Computed values

crystal	symmetry	method	result
rhombohedral ZnMn2SnO6	R3	r²SCAN+U	electron density-of-states effective mass 2.6 mₑ; N_c at 300 K 1.1e+20 per cm³; energy of the next same-spin conduction band above the lowest conduction band 0.37 eV; energy distance to the bottom of the conduction band of opposite spin 1.26 eV; m_h* 1.4 mₑ; m_dh* 2.3 mₑ
triclinic C16H28Cl2N4PdS2	P-1	r²SCAN+rVV10	electron density-of-states effective mass 4.7 mₑ; N_c at 300 K 2.6e+20 per cm³; energy separation between the two lowest conduction bands 1.20 eV; m_h* 11 mₑ; m_dh* 8.8 mₑ; effective density of states in the valence band at 300 K 6.5e+20 per cm³
monoclinic CuInVO5	P21/c	r²SCAN	electron density-of-states effective mass 18 mₑ; N_c at 300 K 1.9e+21 per cm³; energy of the next same-spin conduction band above the lowest conduction band 0.00 eV; m_h* 12 mₑ; m_dh* 7.4 mₑ; effective density of states in the valence band at 300 K 5.1e+20 per cm³
cubic struvite analogue CsMgAsO4·6H2O	-	r²SCAN	electron density-of-states effective mass 0.52 mₑ; N_c at 300 K 9.3e+18 per cm³; energy separation between the two lowest conduction bands 2.81 eV; m_h* 6.0 mₑ; m_dh* 13 mₑ; effective density of states in the valence band at 300 K 1.1e+21 per cm³
orthorhombic Rb5GeP3	Pnma	r²SCAN+rVV10	electron density-of-states effective mass 1.7 mₑ; N_c at 300 K 5.3e+19 per cm³; energy separation between the two lowest conduction bands 0.00 eV; m_h* 3.2 mₑ; m_dh* 4.3 mₑ; effective density of states in the valence band at 300 K 2.2e+20 per cm³
K2YIO6	Fm-3m	r²SCAN	electron density-of-states effective mass 1.2 mₑ; N_c at 300 K 3.2e+19 per cm³; energy separation between the two lowest conduction bands 3.25 eV; m_h* 2.4 mₑ; m_dh* 9.1 mₑ; effective density of states in the valence band at 300 K 6.9e+20 per cm³
Tl3TiCl7	Cm	r²SCAN+rVV10	electron density-of-states effective mass 7.5 mₑ; N_c at 300 K 5.2e+20 per cm³; energy separation between the two lowest conduction bands 0.00 eV; m_h* 1.7 mₑ; m_dh* 3.9 mₑ; effective density of states in the valence band at 300 K 2e+20 per cm³
triclinic Na2AgPdF6	P1	r²SCAN	electron density-of-states effective mass 2.8 mₑ; N_c at 300 K 1.2e+20 per cm³; energy of the next same-spin conduction band above the lowest conduction band 3.41 eV; energy distance to the bottom of the conduction band of opposite spin 0.44 eV; m_h* 1.8 mₑ; m_dh* 1.4 mₑ
trigonal BaRuVO6	P312	r²SCAN	electron density-of-states effective mass 6.3 mₑ; N_c at 300 K 4e+20 per cm³; energy of the next same-spin conduction band above the lowest conduction band 0.03 eV; m_h* 4.7 mₑ; m_dh* 13 mₑ; effective density of states in the valence band at 300 K 1.2e+21 per cm³
monoclinic LiScSi2O6	P21/c	r²SCAN	electron density-of-states effective mass 9.9 mₑ; N_c at 300 K 7.8e+20 per cm³; energy separation between the two lowest conduction bands 0.00 eV; m_h* 6.0 mₑ; m_dh* 6.5 mₑ; effective density of states in the valence band at 300 K 4.1e+20 per cm³
monoclinic C6H4N2O10Zn	C2/c	r²SCAN+rVV10	electron density-of-states effective mass 19 mₑ; N_c at 300 K 2.1e+21 per cm³; energy separation between the two lowest conduction bands 0.00 eV; m_h* 7.5 mₑ; m_dh* 7.2 mₑ; effective density of states in the valence band at 300 K 4.9e+20 per cm³
Rb2HgNpBr6	R-3	r²SCAN+rVV10	electron density-of-states effective mass 12 mₑ; N_c at 300 K 1e+21 per cm³; energy of the next same-spin conduction band above the lowest conduction band 0.00 eV; m_h* 2.2 mₑ; m_dh* 2.1 mₑ; effective density of states in the valence band at 300 K 7.6e+19 per cm³
orthorhombic Th2TiN4	Cmce	r²SCAN	electron density-of-states effective mass 0.62 mₑ; N_c at 300 K 1.2e+19 per cm³; energy separation between the two lowest conduction bands 0.51 eV; m_h* 0.34 mₑ; m_dh* 0.99 mₑ; effective density of states in the valence band at 300 K 2.5e+19 per cm³
orthorhombic RbKHgO	Imm2	r²SCAN+rVV10	electron density-of-states effective mass 2.5 mₑ; N_c at 300 K 9.8e+19 per cm³; energy separation between the two lowest conduction bands 2.37 eV; m_h* 1.2 mₑ; m_dh* 3.2 mₑ; effective density of states in the valence band at 300 K 1.5e+20 per cm³
monoclinic AuSbS2	C2/c	r²SCAN+rVV10	electron density-of-states effective mass 0.68 mₑ; N_c at 300 K 1.4e+19 per cm³; energy separation between the two lowest conduction bands 0.62 eV; m_h* 1.0 mₑ; m_dh* 1.4 mₑ; effective density of states in the valence band at 300 K 4.1e+19 per cm³
Tl2PdBr3Cl	Amm2	r²SCAN+rVV10	electron density-of-states effective mass 0.91 mₑ; N_c at 300 K 2.2e+19 per cm³; energy separation between the two lowest conduction bands 2.84 eV; m_h* 0.54 mₑ; m_dh* 0.53 mₑ; effective density of states in the valence band at 300 K 9.6e+18 per cm³
V2O3F3	C2	r²SCAN+U	electron density-of-states effective mass 8.2 mₑ; N_c at 300 K 5.9e+20 per cm³; energy of the next same-spin conduction band above the lowest conduction band 0.03 eV; m_h* 10 mₑ; m_dh* 15 mₑ; effective density of states in the valence band at 300 K 1.4e+21 per cm³
TlNpO3(TeO3)	P1	r²SCAN	electron density-of-states effective mass 45 mₑ; N_c at 300 K 7.5e+21 per cm³; energy separation between the two lowest conduction bands 0.50 eV; m_h* 2.3 mₑ; m_dh* 5.2 mₑ; effective density of states in the valence band at 300 K 2.9e+20 per cm³
hexagonal Zn7V3O12(SO4)(OH)3	P63mc	r²SCAN	electron density-of-states effective mass 7.1 mₑ; N_c at 300 K 4.8e+20 per cm³; energy separation between the two lowest conduction bands 0.23 eV; m_h* 1.7 mₑ; m_dh* 1.7 mₑ; effective density of states in the valence band at 300 K 5.6e+19 per cm³
C3H2F3N	P212121	r²SCAN+rVV10	electron density-of-states effective mass 5.9 mₑ; N_c at 300 K 3.6e+20 per cm³; energy separation between the two lowest conduction bands 0.00 eV; m_h* 18 mₑ; m_dh* 19 mₑ; effective density of states in the valence band at 300 K 2.1e+21 per cm³
monoclinic ordered TlI0.2Cl0.8	C2/m	r²SCAN+rVV10	electron density-of-states effective mass 0.52 mₑ; N_c at 300 K 9.4e+18 per cm³; energy separation between the two lowest conduction bands 1.13 eV; m_h* 0.51 mₑ; m_dh* 0.86 mₑ; effective density of states in the valence band at 300 K 2e+19 per cm³
triclinic C7H6ClNO2	P-1	r²SCAN+rVV10	electron density-of-states effective mass 9.4 mₑ; N_c at 300 K 7.2e+20 per cm³; energy separation between the two lowest conduction bands 0.00 eV; m_h* 9.0 mₑ; m_dh* 6.9 mₑ; effective density of states in the valence band at 300 K 4.6e+20 per cm³
orthorhombic Ag3PO4	Pmn21	r²SCAN	electron density-of-states effective mass 0.48 mₑ; N_c at 300 K 8.3e+18 per cm³; energy separation between the two lowest conduction bands 2.49 eV; m_h* 2.6 mₑ; m_dh* 8.4 mₑ; effective density of states in the valence band at 300 K 6.1e+20 per cm³
triclinic K2VSeS2	P-1	r²SCAN+rVV10	electron density-of-states effective mass 2.4 mₑ; N_c at 300 K 9.6e+19 per cm³; energy separation between the two lowest conduction bands 0.47 eV; m_h* 4.4 mₑ; m_dh* 8.4 mₑ; effective density of states in the valence band at 300 K 6.1e+20 per cm³
trigonal ordered MgTe0.2Se0.8	P3m1	r²SCAN+rVV10	electron density-of-states effective mass 0.24 mₑ; N_c at 300 K 3e+18 per cm³; energy separation between the two lowest conduction bands 0.18 eV; m_h* 1.0 mₑ; m_dh* 1.4 mₑ; effective density of states in the valence band at 300 K 4.3e+19 per cm³
tetragonal NaYCr2O8	I-4m2	r²SCAN	electron density-of-states effective mass 1.2 mₑ; N_c at 300 K 3.4e+19 per cm³; energy separation between the two lowest conduction bands 0.39 eV; m_h* 5.0 mₑ; m_dh* 6.3 mₑ; effective density of states in the valence band at 300 K 3.9e+20 per cm³
monoclinic Rb2PbNp2Se6	C2/m	r²SCAN+rVV10	electron density-of-states effective mass 17 mₑ; N_c at 300 K 1.8e+21 per cm³; energy of the next same-spin conduction band above the lowest conduction band 0.05 eV; m_h* 5.9 mₑ; m_dh* 6.5 mₑ; effective density of states in the valence band at 300 K 4.1e+20 per cm³
KCaPuBr6	P-31c	r²SCAN+rVV10	electron density-of-states effective mass 21 mₑ; N_c at 300 K 2.4e+21 per cm³; energy of the next same-spin conduction band above the lowest conduction band 0.00 eV; m_dh* 24 mₑ; effective density of states in the valence band at 300 K 3e+21 per cm³; valence-band separation E_v1 − E_v2 within the VBM spin channel 0.00 eV
tetragonal Tl4SnTe3	I4/mcm	r²SCAN+rVV10	electron density-of-states effective mass 0.12 mₑ; N_c at 300 K 1e+18 per cm³; energy separation between the two lowest conduction bands 0.46 eV; m_h* 0.24 mₑ; m_dh* 0.23 mₑ; effective density of states in the valence band at 300 K 2.8e+18 per cm³
Rb2OsCl6	I4/mmm	r²SCAN+rVV10	electron density-of-states effective mass 12 mₑ; N_c at 300 K 1.1e+21 per cm³; energy of the next same-spin conduction band above the lowest conduction band 0.00 eV; m_h* 2.5 mₑ; m_dh* 3.7 mₑ; effective density of states in the valence band at 300 K 1.8e+20 per cm³
C12H6F6N2O	C2/c	r²SCAN+rVV10	electron density-of-states effective mass 9.8 mₑ; N_c at 300 K 7.7e+20 per cm³; energy separation between the two lowest conduction bands 0.00 eV; m_h* 6.7 mₑ; m_dh* 6.5 mₑ; effective density of states in the valence band at 300 K 4.1e+20 per cm³
CaLaAgSe3	Cmcm	r²SCAN+rVV10	electron density-of-states effective mass 1.5 mₑ; N_c at 300 K 4.5e+19 per cm³; energy separation between the two lowest conduction bands 0.03 eV; m_h* 1.1 mₑ; m_dh* 1.2 mₑ; effective density of states in the valence band at 300 K 3.2e+19 per cm³